With ωB97X-D3(BJ), we obtain for the gas-phase abstraction Rh(MeCp)(chd) + O → Rh(cyclo[C(CH2)CHCHCHCH])(chd) + OH (chd: 1,3-cyclohexadiene) a q_Hirshfeld(Rh) in product 1 of 0.33 e, a r(O–H) for the bond formed in the second product of 0.98 Å, an O-H Mayer BO (bond formed, product 2) of 0.99 and a net charge on O in the second product from Hirshfeld population analysis of -0.17 e.